Calculations on cubic aluminium arsenide (AlAs) in F-43m (tensile loading in the [210] direction, uniaxial stress state) with r²SCAN yield a strain energy (at 1% tensile strain) of 0.7 meV/atom, a strain energy (at 2.5% tensile strain) of 4.5 meV/atom, a strain energy (at 5% tensile strain) of 17.8 meV/atom, a strain energy (at 7.5% tensile strain) of 39.2 meV/atom, a strain energy (at 10% tensile strain) of 68.0 meV/atom and a strain energy (at 12.5% tensile strain) of 103.4 meV/atom.
With r2SCAN+rVV10, we obtain for the reaction Co(C5H5)(CO)* → Co(C5H5)* + CO* (further dissociation; following CoCp(CO)2 → Co(C5H5)(CO)* + CO*; the grafted Co is bonded to three Pt of the surface) on bare Pt(111) (1.07 nm² cell) (remark: not checked against measurements; its electronic state is in doubt; the initial surface has a lower form) a reaction energy of -0.51 eV.
With ωB97X-D3(BJ), we obtain for the transition state of the gas-phase oxygen transfer Ir(hfac)(CO)2 + N2O → IrO(hfac)(CO)2 + N2 (singlet path, step 1 of 2; hfac: hexafluoroacetylacetonate) a N-O distance (bond that the reaction breaks) of 1.64 Å, a N-O Mayer bond order (bond that the reaction breaks) of 0.54, a Ir-O distance (bond that the reaction forms) of 2.18 Å and a Ir-O Mayer bond order (bond that the reaction forms) of 0.54.
With r2SCAN+rVV10, we obtain for the ligand transfer F* + In(CH3)3 → CH3* + InF(CH3)2, which hands CH3 to a top Mg atom (originally bonded to 5 F) on MgF2(110) (A = 1.58 nm² per surface cell) (remark: this method missed its lab check on barriers; a higher saddle may lie on the way; no saddle was found; the ligand ends on another atom) an overall barrier (largest rise from any state to a later one, desorption included) of 2.96 eV.
Calculations on the reaction CH3OH* + F* → CH3O* + HF* on Ru(0001) precovered with 11.8 F per nm² (lateral cell area: 1.02 nm²) with optB88-vdW//rev-vdW-DF2 (remark: not checked against measurements; an adsorbed state may be short-lived) yield a reaction energy (each species adsorbed separately) of -0.20 eV.
Calculations on the B_Al–Mg_Al complex in 2H-aluminium nitride (charge 0, spin 1/2, about Cs symmetry, nucleus: B with 3 N at 1.47 to 1.54 Å, part of the defect, 2.77 Å from the atom with the most spin) with r2SCAN on HSE06 geometries (remark: in a test radical the isotropic part was over 25% off the all-electron value) yield an isotropic ¹¹B hyperfine coupling a of -0.47 MHz and an axial ¹¹B hyperfine coupling b (A∥ = a + 2b) of 0.54 MHz.
Calculations on the reaction Rh(MeCp)(chd)(g) + 11/2 O3(g) → Rh(s) + C6H6(g) + 6 CO2(g) + 9/2 H2O(g) (chd: 1,3-cyclohexadiene) with r2SCAN+rVV10//rev-vdW-DF2 (remark: this method missed its lab check, putting depositions too far uphill) yield an electronic reaction energy of -44.38 eV, a reaction free energy with each gas at 1 bar (200 °C) of -47.52 eV, a reaction free energy with each gas at 1 bar (300 °C) of -48.22 eV and a reaction free energy with each gas at 1 bar (400 °C) of -48.91 eV.
With r2SCAN+rVV10, we obtain for the band of the skeletal bend at C bonded to two C, Co and N (mixed with the skeletal bend at CH bonded to two C and Co; the 2nd highest in wavenumber of 3 such; one mode per cell) at the reacting site after the step aniline → NHPh* + H* (aniline dissociates at a bond to H) on bare (0001)-oriented Co (A_cell = 0.8 nm²) (remark: such values missed their lab check in r2SCAN+rVV10; the product may have lower forms) a harmonic wavenumber of 508 cm-1 and a harmonic wavenumber with D in place of H of 476 cm-1.
With r2SCAN+rVV10, we obtain for hydroxyl-covered MgO(111) with a starting bridging OH coverage of 13.1 nm⁻², after ligand exchange of 3.3 OH per nm² for F (A = 0.92 nm² per surface cell) (remark: from a provisional projection) a mean F-Mg ICOHP (added F bonded to 3 Mg) of -1.27 eV and a mean F-Mg bond order ICOBI (added F bonded to 3 Mg) of 0.10.
Calculations on an In atom (bonded to 5 O at 2.08 to 2.16 Å) in amorphous phase of In-Ga-Zn-O with 3:2:1 cation stoichiometry (quenched structure 6, no defects) with HSE06 on r2SCAN geometries (remark: such values missed their lab check, which had only other elements; a learned potential made the glass) yield a quadrupole coupling C_Q of ¹¹⁵In of -131 MHz.
Calculations on the Ca_Si defect in cubic ruthenium monosilicide (RuSi) in Pm-3m with RPBE on r2SCAN geometries (remark: not checked against measurements; may not be converged with the cell's size) yield a solution energy (against bulk Ca and bulk Si) of 1.53 eV.
With r²SCAN, we obtain for an O atom (bonded to 2 Ga and 1 Zn; 3.30 Å from the defect) at interstitial H (charge -1; as H on metal; nearest metals Ga at 1.6 Å, Ga at 2.5 Å, Zn at 2.7 Å, Ga at 2.8 Å and Zn at 3.0 Å) in amorphous gallium-zinc oxide (1:1 Ga:Zn) (remark: such values missed their lab check; a learned potential made the glass; usually not the lowest form at this charge; includes a lasting rearrangement of the glass) a quadrupole coupling C_Q of ¹⁷O of 4.50 MHz and a field-gradient asymmetry η of 0.87.